When N21 Y17 Zr2 (space group I4/mmm, tetragonal) is calculated with DFT (r2SCAN) (remark: the magnetic order is undecided), the magnetic moment per atom is 0.00 Bohr magnetons per atom.

We ran hybrid DFT (HSE06) on perovskite CdSnO3 and found that its enthalpy of formation is -1.43 eV atom⁻¹.

We ran r2SCANh on Tl4Sr8PdNb10MoO40 (space group P4/m) and found that its volume is 14.4 Å³/atom.

When Os1 Pt7 Ru8 Sc15 V1 (space group Cm, monoclinic) is calculated with DFT (r2SCAN), the rigidity modulus is 71 GPa and the elastic modulus (E) is 186 GPa.

When Al1 B4 Li2 (space group R-3m, rhombohedral) is calculated with DFT (r2SCAN), the enthalpy of formation is -0.19 eV atom⁻¹.

When Lu1 Pd1 (space group Cmcm, orthorhombic) is calculated with r2SCAN+rVV10, the volumetric mass density is 11.42 g/cm³, the energy relative to competing phases is -48 meV per atom, the atomization energy per atom is 5.46 eV atom⁻¹ and the density of states at the Fermi energy is 0.58 per eV per atom.

We ran HSE06+D3 on Hf1 S8 Sn3 (space group P63mc, hexagonal) and found that its enthalpy of formation is -0.78 eV atom⁻¹.

When Ge1 Lu7 Nb7 O32 W1 (space group P2, monoclinic) is calculated with DFT (r2SCAN), the incompressibility is 151 GPa.

We ran r2SCAN+rVV10 on Tl2VO4(AsO4) (space group I-4m2) and found that its magnetic moment per atom is 0.00 Bohr magnetons per atom.

When NbMoSi4 (space group P4/mmm) is calculated with r2SCAN+rVV10, the magnetic moment per atom is 0.00 Bohr magnetons per atom.

When CuGe2N3 (space group Cmc21) is calculated with DFT (r2SCAN), the incompressibility is 132 GPa.

When O1 Sn1 Zr3 (space group Cmcm, orthorhombic) is calculated with DFT (r2SCAN), the incompressibility is 145 GPa.

We ran the study of a defect (r2SCAN+rVV10, against HSE06's band edges) on the point defect As_Se in Bi1 Br3 Se4 W2 (space group P312, trigonal) and found that its formation energy of the defect with the Fermi level at mid-gap, under growth conditions that favour it is 0.42 eV.

We ran DFT (r2SCAN) on a (0001) slab of Mo3 O8 Zr1 (space group P3m1, trigonal) (remark: perhaps lowered by a distortion) and found that its surface formation energy is 1.61 J m⁻².

We ran the study of a magnetic slab (r2SCAN) on Co4 Zn1 Zr1 (space group F-43m, cubic) and found that its surface enhancement of the magnetic moment of the most magnetic element is 0.12 μ_B.

When Sc2OsSi2 (space group C2/m) is calculated with DFT (r2SCAN), the magnetic moment per atom is 0.00 Bohr magnetons per atom.

We ran DFT (r2SCAN) on La1 N2 Sc1 (space group R-3m, rhombohedral) and found that its average surface energy of the equilibrium crystal shape is 0.60 J m⁻², its relative area of the most exposed facet family in the Wulff construction is 100 %, its flatness of the equilibrium crystal shape is 1, its elongation of the Wulff shape is 1.02, its sphericity of the Wulff shape is 0.81 and its formation energy of a 5 nm nanoparticle is -1.576 eV atom⁻¹.

We ran DFT (r2SCAN) on a (10-1) slab of Li1 O23 Sc1 Zr11 (space group P1, triclinic) (remark: may be polar) and found that its surface formation energy is 1.33 J m⁻².

When the (001) surface of V4Au2C3 (space group C2/m) is calculated with DFT (r2SCAN), the surface formation energy is 0.80 J m⁻².

When Os2 Si1 Th1 (space group Cmcm, orthorhombic) is calculated with r2SCAN+rVV10, the magnetic moment per atom is 0.00 Bohr magnetons per atom.

We ran DFT (LDA) on cubic NiP2 and found that its rigidity modulus is 113 GPa and its elastic modulus (E) is 280 GPa.

When a (010) slab of Bi2 Mg1 S4 (space group Pnma, orthorhombic) is calculated with DFT (r2SCAN), the surface formation energy is 0.36 J m⁻².

When a (110) slab of Ni1 P1 (space group Cmcm, orthorhombic) is calculated with DFT (r2SCAN) (remark: on (110), next to P), the r2SCAN final-state (FS) energy of H2 split into neighbouring adsorbates is -0.66 eV.

When As16 Ba15 Eu1 Sr8 (space group P1, triclinic) is calculated with r2SCANh, the maximum magnetic moment on an individual atom is 6.92 μ_B and the net magnetization is 0.05 T.

We ran vdW-DF3-opt2 on Ba1 H3 K1 N2 (space group P21/m, monoclinic) and found that its enthalpy of formation is -0.51 eV atom⁻¹.

When Ac1 Cs1 Te2 (space group P63/mmc, hexagonal) is calculated with r2SCAN+rVV10, the magnetic moment per atom is 0.00 Bohr magnetons per atom.

When a (0001) slab of Ba2 Cu4 La1 (space group R-3m, rhombohedral) is calculated with r2SCAN+rVV10, the surface formation energy is 0.34 J m⁻².

When As4 Cd2 Si1 Sn1 (space group I-4, tetragonal) is calculated with r2SCAN+rVV10, the volumetric mass density is 5.41 g/cm³, the energy relative to competing phases is 2 meV per atom and the atomization energy per atom is 3.08 eV atom⁻¹.

We ran r2SCAN+rVV10 on the (0001) surface of Cs3Na2CuAs2 (space group P63/mmc) and found that its surface formation energy is 0.17 J m⁻².

We ran DFT (r2SCAN) on the point defect He_i in Hf2 N1 Zr1 (space group Cmmm, orthorhombic) and found that its total magnetic moment of the cell with one extra He atom relative to the pristine cell is 0.00 μ_B.

When Cu1 La1 S1 Te1 (space group P21/c, monoclinic) is calculated with r2SCAN+rVV10, the incompressibility is 69 GPa.

When Cs1 I5 Th2 (space group Pbcm, orthorhombic) is calculated with hybrid DFT (HSE06), the calculated band gap is 0.58 eV.